Calculated properties

L10 PtZn was studied in SevenNet-l3i5 (machine-learned potential) (remark: without LO-TO splitting), where its highest-frequency Γ mode without LO–TO splitting equals 184 cm⁻¹. tetragonal K3Cl2Br [I4/mmm] was studied in PBE+D3(BJ) (remark: without LO-TO splitting), where its highest-frequency Γ mode without LO–TO splitting equals 150 cm⁻¹.